gaseous SiCpMe3, name: (cyclopentadienyl)trimethylsilane by ωB97X-D3(BJ) => zero-point energy EZP 5.329 eV
4H-CSi (P6₃mc), aluminum on the carbon site, 4H structure, defect on C_h with net charge +1 and 2 unpaired electrons, carrier scattering not included, 1e20 defects per cm³, mean over crystal directions by PBEsol (partly with r2SCAN force constants) + T-matrix and Boltzmann transport (remark: the same calculation in r2SCAN missed its lab check on dopants that give free carriers; the defect's scattering is probably a little low; leaves out scattering by the defect's spin or reorientation; from a small supercell, whose images affect the defect strongly; sensitive to a small gap between the defect's levels) => κ_lat(200 K) 219 W m⁻¹ K⁻¹, κ_lat(400 K) 105 W m⁻¹ K⁻¹, κ_lat(600 K) 74.1 W m⁻¹ K⁻¹
0.5 ML O(3-fold hollow)/Mo(110)-(2×1), N atom (bonded to H and 2 C, and to Mo of the surface; donating an H bond to O) of intact adsorbed HNMe2, adsorption density 0.89 nm⁻² by r2SCAN+rVV10 => r(N-H) 1.02 Å, r(N-C) 1.48 Å, d(N–Mo_surf) 2.38 Å, H···A contact length of the donated hydrogen bond (A = O) 2.23 Å, height relative to the topmost heavy atom of the surface before adsorption 1.3 Å
B:Hf₀.₅Zr₀.₅O₂ in the antipolar Pbca phase, 6.25 cation% B, with compensating V_O on 1.56% of O sites, relaxed lattice parameters and positions (zero stress), one Hf₁₅Zr₁₅B₂O₆₃ SQS, no configurational averaging by r2SCAN+rVV10 (remark: not checked against measurements) => E − E_Pca2_1 -6.6 meV per formula unit
isolated system of one neutral boron atom and one neutral thallium atom, vs. Ecm, classical scattering on the repulsive part of V(r), lowest state found by scalar-relativistic r2SCAN (remark: not checked against measurements) => momentum-transport cross section for collisions at 100 eV 2.81 Å², momentum-transport cross section for collisions at 300 eV 1.63 Å², momentum-transport cross section for collisions at 1000 eV 0.787 Å², momentum-transport cross section for collisions at 3000 eV 0.354 Å²
gaseous SiO2, name: silicon dioxide by B2GP-PLYP-D3(BJ)//ωB97X-D3(BJ) (remark: not checked against measurements) => vertical electron affinity EA_v 1.43 eV, electron affinity E(optimized neutral) − E(optimized anion) 1.99 eV, vertical detachment energy (VDE) of the anion 2.71 eV
Zn₂SiO₄ glass, reaction Zn-O + H2O → Zn-OH + H-O of one molecule with one Zn-O bond, at one 2.09 Å bond picked for a low product, with the attacked Zn bonded to 4 O, and the leaving O to 1 Si and 2 Zn at angles of 97° and 137° to the bond by r2SCAN+rVV10 (remark: a learned potential made the glass) => calculated Eg(Γ) before the molecule arrives 2.74 eV, calculated Γ-point band gap of the supercell in the pre-reaction complex 2.76 eV, calculated Γ-point band gap of the product supercell 2.77 eV
gaseous RuH(CH3)(tmm)(CO)2, tmm: trimethylenemethane by ωB97M-V//ωB97X-D3(BJ) (remark: a species has a lower, rearranged form) => multiplicity of the electronic ground state 1